Calculated properties

At the r2SCAN level, orthorhombic In6Al2As5PSb2 (#44) shows a mass density of 5.108 g/cm3, an average nearest-neighbour interatomic distance of 2.553 Å, an a of 8.598 Å, a b-axis lattice constant of 8.633 Å, a cell parameter along the c axis of 12.19 Å and a mean bond length at the P site for 4-fold coordination of 2.579 Å.
According to PBEsol, ScGaInN3 (Pm) has a mass density of 6.668 g/cm3, an average nearest-neighbour interatomic distance of 2.110 Å, an a of 5.513 Å, a b-axis lattice constant of 3.166 Å, a cell parameter along the c axis of 7.747 Å and an interaxial angle β in the conventional cell of 90.16 degrees.
At the PBE level, W3AlMo2N6 (Cm) shows a mass density of 11.81 g/cm3, an average nearest-neighbour interatomic distance of 2.100 Å, an a of 12.31 Å, a b-axis lattice constant of 2.853 Å, a cell parameter along the c axis of 7.498 Å and an interaxial angle β in the conventional cell of 114.2 degrees.
According to PBE, BaEuO2 (P4/mmm) has a mass density of 6.974 g/cm3, an average nearest-neighbour interatomic distance of 2.673 Å, a mean bond length at the Eu site for 6-fold coordination of 2.674 Å and a mean bond length at the Ba site for 6-fold coordination of 2.674 Å.
According to PBE, monoclinic AlInPAs (#8) has a mass density of 4.160 g/cm3, an average nearest-neighbour interatomic distance of 2.464 Å, an a of 7.143 Å, a b-axis lattice constant of 12.38 Å, a cell parameter along the c axis of 7.101 Å and an interaxial angle β in the conventional cell of 109.2 degrees.
According to PBEsol, orthorhombic InAlGaAs3 (#20) has a mass density of 4.938 g/cm3, an average nearest-neighbour interatomic distance of 2.490 Å, an a of 5.796 Å, a b-axis lattice constant of 17.46 Å, a cell parameter along the c axis of 5.798 Å and a mean bond length at the Ga site for 4-fold coordination of 2.469 Å.
At the PBE level, PrAlO3 (R-3c) shows a mass density of 6.618 g/cm3, an average nearest-neighbour interatomic distance of 2.012 Å, an a of 5.366 Å, a cell parameter along the c axis of 13.03 Å and a mean bond length at the Al site for 6-fold coordination of 1.910 Å. Experimentally, it has a = 5.334, c = 12.97 Å.
According to PBEsol, monoclinic Li2TaNbO6 (#5) has a mass density of 5.363 g/cm3, an average nearest-neighbour interatomic distance of 1.978 Å, an a of 5.038 Å, a b-axis lattice constant of 9.585 Å, a cell parameter along the c axis of 5.040 Å and an interaxial angle β in the conventional cell of 102.5 degrees.